Calculated properties

When LaCo5Zn7 (space group Imm2) is calculated with r2SCAN, the plasma frequency is 3.40 eV, the rms Fermi velocity is 3.60 ×10⁵ m/s, the resistivity times mean free path is 17.4 ×10⁻¹⁶ Ω m², the lowest plasma frequency is 2.88 eV, the highest plasma frequency is 3.78 eV and the resistivity times mean free path along best axis is 15.2 ×10⁻¹⁶ Ω m².

When Hf2TiCo2Pd2As4 (space group Pm, #6) is calculated with HSE06, the calculated band gap is 0.00 eV.